Simulation summary

r²SCAN run on zinc blende aluminum arsenide, Fe interstitial defect, charge q = 0, 2S = 2 finished: Fe–Al distance to the 4 nearest Al neighbors = 2.50 Å, stretching force constant between iron and each of its 4 nearest aluminum atoms = 2.5 eV/Å², Fe–As distance to the 6 nearest As neighbors = 2.84 Å, stretching force constant between iron and each of its 6 nearest arsenic atoms = 0.7 eV/Å²